Calculated properties

beta-TiLi₂O₃ by PBE => calculated minimum direct energy gap 3.244 eV
NbAlO₄ (space group P-4m2) by HSE06@PBE => calculated minimum direct energy gap 4.322 eV